Formula  Space group  System  Functional  Atomic spin population (Voronoi partitioning) [electrons]
low quartz (SiO2)  -  vacancy–Zr complex (V_O–Zr_Si), charge -1, spin 1/2, about C1 symmetry, nucleus: Si with 4 O at 1.58 to 1.63 Å, 3.27 Å from the atom with the most spin  PBEsol on HSE06 geometries  0.008
diamond cubic Si  Fd-3m  Tc on Si's site, charge 0, spin 1/2, about D2d symmetry, nucleus: Si with 4 Si at 2.35 to 2.36 Å, 3.86 Å from the atom with the most spin, mean of 4 alike  DD-PBE0 on HSE06 geometries  0.023
4H-SiC  P63mc  Si on C's site, 4H polytype, charge +1, spin 1/2, on the quasi-cubic site of C, about C1 symmetry, nucleus: Si with 3 C at 1.85 to 1.88 Å and 1 Si at 2.20 Å, 2.2 Å from the atom with the most spin  DD-PBE0 on HSE06 geometries  0.076
monoclinic HfO2  P21/c  interstitial Ti, charge +1, spin 1/2, about Ci symmetry, nucleus: Hf with 7 O at 2.05 to 2.24 Å, 2.96 Å from the atom with the most spin, mean of 2 alike  r2SCAN on HSE06 geometries  0.048